Simulation summary

a 4-layer MoS<sub>2</sub> slab with the stacking sequence AbA/BaB/AcA/CaC (stacking listed bottom to top, anions in uppercase) was studied in HSE06 on r2SCAN+rVV10 geometries (remark: not checked against measurements), where its V_2 − V_1 (mean electrostatic potential at each layer's atoms, layers numbered from the bottom) equals 6.8 mV, its V_3 − V_2 (mean electrostatic potential at each layer's atoms, layers numbered from the bottom) equals -51.1 mV and its V_4 − V_3 (mean electrostatic potential at each layer's atoms, layers numbered from the bottom) equals -7.5 mV.
a 7-layer MoSe<sub>2</sub> slab with the stacking sequence AbA-BcB-CaC-AbA-BcB-CaC-AbA (stacking listed bottom to top, anions in uppercase) was studied in r2SCAN+rVV10 (remark: not checked against measurements), where its V_2 − V_1 (mean electrostatic potential at each layer's atoms, layers numbered from the bottom) equals -40.3 mV, its sheet density of electrons donated by layer 1 to layer 2 above equals 1.40 ×10¹² cm⁻², its V_3 − V_2 (mean electrostatic potential at each layer's atoms, layers numbered from the bottom) equals -49.6 mV, its sheet density of electrons donated by layer 2 to layer 3 above equals 1.51 ×10¹² cm⁻², its V_4 − V_3 (mean electrostatic potential at each layer's atoms, layers numbered from the bottom) equals -50.2 mV and its sheet density of electrons donated by layer 3 to layer 4 above equals 1.53 ×10¹² cm⁻².
a 3-layer stack of BN in Ab Ca Ab stacking (stacking listed bottom to top, anions in uppercase) was studied in optB86b-vdW (remark: not checked against measurements), where its V_2 − V_1 (mean electrostatic potential at each layer's atoms, layers numbered from the bottom) equals -113.6 mV and its V_3 − V_2 (mean electrostatic potential at each layer's atoms, layers numbered from the bottom) equals 113.6 mV.
a 5-layer stack of WS2 in AbA BcB AbA BcB CbC stacking (sites lettered from the bottom, anions in capitals) was studied in optB86b-vdW (remark: not checked against measurements), where its V_2 − V_1 (mean electrostatic potential at each layer's atoms, layers numbered from the bottom) equals -48.8 mV, its V_3 − V_2 (mean electrostatic potential at each layer's atoms, layers numbered from the bottom) equals 56.4 mV, its V_4 − V_3 (mean electrostatic potential at each layer's atoms, layers numbered from the bottom) equals -57.3 mV and its V_5 − V_4 (mean electrostatic potential at each layer's atoms, layers numbered from the bottom) equals -7.9 mV.
Within DFT-LDA, a 4-layer stack of H-MoTe2 in AbA BaB AbA BaB stacking (stacking listed bottom to top, anions in uppercase) (remark: not checked against measurements) is found to have a V_2 − V_1 (mean electrostatic potential at each layer's atoms, layers numbered from the bottom) of 13.1 mV, a V_3 − V_2 (mean electrostatic potential at each layer's atoms, layers numbered from the bottom) of 0.0 mV and a V_4 − V_3 (mean electrostatic potential at each layer's atoms, layers numbered from the bottom) of -13.1 mV.
Within optB86b-vdW, a 5-layer stack of WSe2 in AbA CaC BcB CaC AcA stacking (stacking listed bottom to top, anions in uppercase) (remark: not checked against measurements) is found to have a V_2 − V_1 (mean electrostatic potential at each layer's atoms, layers numbered from the bottom) of 58.5 mV, a V_3 − V_2 (mean electrostatic potential at each layer's atoms, layers numbered from the bottom) of 49.6 mV, a V_4 − V_3 (mean electrostatic potential at each layer's atoms, layers numbered from the bottom) of -48.8 mV and a V_5 − V_4 (mean electrostatic potential at each layer's atoms, layers numbered from the bottom) of -9.7 mV.
Within optB86b-vdW, a 3-layer stack of α-In2Se3 (fourfold side down) in AbBcA BaAcB AbBcA stacking (stacking listed bottom to top, anions in uppercase) (remark: not checked against measurements; rough, as the gap is nearly or fully closed) is found to have a V_2 − V_1 (mean electrostatic potential at each layer's atoms, layers numbered from the bottom) of -654.1 mV and a V_3 − V_2 (mean electrostatic potential at each layer's atoms, layers numbered from the bottom) of -612.8 mV.
a 3-layer stack of WSi2N4 in AbBcBbA BcCaCcB AbBcBbA stacking (stacking listed bottom to top, anions in uppercase) was studied in optB86b-vdW (remark: not checked against measurements), where its V_2 − V_1 (mean electrostatic potential at each layer's atoms, layers numbered from the bottom) equals 138.4 mV and its V_3 − V_2 (mean electrostatic potential at each layer's atoms, layers numbered from the bottom) equals -138.4 mV.
Within rev-vdW-DF2, a 3-layer stack of InSe in AbbA CaaC AbbA stacking (sites lettered from the bottom, anions in capitals) (remark: not checked against measurements) is found to have a V_2 − V_1 (mean electrostatic potential at each layer's atoms, layers numbered from the bottom) of 29.3 mV and a V_3 − V_2 (mean electrostatic potential at each layer's atoms, layers numbered from the bottom) of -29.3 mV.
Within DFT-LDA, a 5-layer stack of GaSe in AbbA CaaC AbbA CaaC AbbA stacking (stacking listed bottom to top, anions in uppercase) (remark: not checked against measurements) is found to have a V_2 − V_1 (mean electrostatic potential at each layer's atoms, layers numbered from the bottom) of 43.8 mV, a V_3 − V_2 (mean electrostatic potential at each layer's atoms, layers numbered from the bottom) of -33.1 mV, a V_4 − V_3 (mean electrostatic potential at each layer's atoms, layers numbered from the bottom) of 33.1 mV and a V_5 − V_4 (mean electrostatic potential at each layer's atoms, layers numbered from the bottom) of -43.8 mV.
a 3-layer stack of GaS in AbbA BaaB AbbA stacking (stacking listed bottom to top, anions in uppercase) was studied in r2SCAN+rVV10 (remark: not checked against measurements), where its V_2 − V_1 (mean electrostatic potential at each layer's atoms, layers numbered from the bottom) equals 6.5 mV, its sheet density of electrons donated by layer 1 to layer 2 above equals -0.03 ×10¹² cm⁻², its V_3 − V_2 (mean electrostatic potential at each layer's atoms, layers numbered from the bottom) equals -6.5 mV and its sheet density of electrons donated by layer 2 to layer 3 above equals 0.02 ×10¹² cm⁻².